r2SCAN meta-GGA predicts that an H atom (neighbours In at 1.79 Å (which has 4 O); nearest O at 2.79 and 2.79 Å) at interstitial H (charge -1; as H on metal; nearest metals In at 1.8 Å, In at 2.8 Å, Ga at 3.0 Å, Zn at 3.2 Å and In at 3.3 Å) in low-density non-crystalline InGaZnO4 (mass density 5.24 g/cm³) (remark: such values missed their lab check, which had only other elements; a learned potential made the glass; usually not the lowest form at this charge; includes a lasting rearrangement of the glass) has a C_Q(²H) of 0.047 MHz and an asymmetry parameter η of the electric field gradient tensor of 0.15.